Crystal & Case & Functional & Remark & net QTAIM charge on the adsorbate [e] & Adsorption-induced work function shift Δφ [eV] & Highest harmonic vibrational frequency of the adsorbate [1/cm] \\
\hline
NH3 adsorbed on Ru(10-15) precovered with trimethylenemethane at 2.2 per nm² & 1.35 nm² cell, tmm: trimethylenemethane & rev-vdW-DF2 & the layer rearranges into a lower form than its reference; the layer has a lower arrangement that the search missed; the search may have missed a lower arrangement of the layer & 0.11 & -0.36 & 3442 \\
atomic Cl adsorbed on δ-Ni2Si(100) (indexed with b < a < c, Ni termination) pre-dosed to 13.4 Si per nm² & slab area 1.05 × 10⁻¹⁴ cm² per cell & rev-vdW-DF2 & the surface itself rearranges & -0.75 & 0.00 & 325 \\